{"compound": "freestanding ZrO2 membrane with (011) faces and 8 cation layers, derived from the polar oIII polymorph (Pca2_1)", "system": "P ∥ c, 5 H2O(ads) per face, 38 Å² cell", "method": "one-shot HSE06 on r2SCAN+rVV10 orbitals and geometries", "remark": "not checked against measurements", "total energy of the corresponding bulk phase relative to the bulk m-phase (P21/c) [meV per cation]": 62.4}
{"compound": "wurtzite AlN with 16.7% In on the cation sublattice", "system": "fully relaxed, single Al40In8N48 SQS", "method": "r2SCAN", "remark": "the same calculation in r2SCAN+rVV10 missed its lab check", "electromechanical coupling factor kt² [%]": 5.3}
{"compound": "pre-reactive complex of the abstraction TaBr5 + SiH3 → TaBr4 + SiH3Br in the gas phase", "system": "multiplicity: doublet", "method": "ωB97M-V//ωB97X-D3(BJ)", "remark": "not checked against measurements; strong spin-orbit coupling is left out", "enthalpy at 298 K with respect to the infinitely separated reactants [kJ/mol]": -17.6}
{"compound": "HfAl", "space_group": "Cmcm", "system": "hop of a host Hf atom into an adjacent Hf vacancy, jump vector (0, 0, 1) in fractional coordinates, jump length 4.27 Å", "method": "RPBE", "remark": "not checked against measurements; another atom leaves its site on the way", "migration energy E_m [eV]": 4.49}